Computed values

Q: What does PBE give for tetragonal La<sub>2</sub>RuAlO<sub>6</sub> (lanthanum ruthenium aluminum oxide) [P4/mmm, no. 123]?
A: The E<sub>f</sub> is -2.60 eV/atom.